Calculated properties

Compound  System  Functional  Remark  Shortest pseudocubic lattice parameter [angstrom]  Intermediate-length cell edge in the pseudocubic setting [angstrom]  Largest pseudocubic lattice parameter [angstrom]
Tb-doped m-Hf₀.₅Zr₀.₅O₂ (P21/c), 6.25 cat% Tb, with 1.56% compensating O vacancies  no applied stress, one SQS realization with cell contents Hf₁₅Zr₁₅Tb₂O₆₃  r²SCAN+rVV10  not checked against measurements  5.151  5.211  5.313
antipolar orthorhombic (Pbca) Hf0.5Zr0.5O2 with Y on 6.25% of the cation sites and P on 6.25% of the cation sites  stress-free, one quasi-random Hf14Zr14Y2P2O64 cell  LDA  not checked against measurements  5.016  5.045  5.183